| compound | case | functional | remark | mean ICOHP of the intact Mo–Mo back bonds before modification, for surface Mo bonded to 2 Br of the added atoms [eV] | average back-bond ICOHP to Mo after surface modification (unbroken bonds, surface Mo with 2 added Br) [eV] |
|---|---|---|---|---|---|
| clean Mo(211) surface after uptake of 16.5 Br atoms/nm² | 0.97 nm² supercell | r2SCAN+rVV10 | a rebuilt layer, which a real surface needn't reach; from a provisional projection; r2SCAN+rVV10's magnetism here may be an artefact | -2.25 | -2.23 |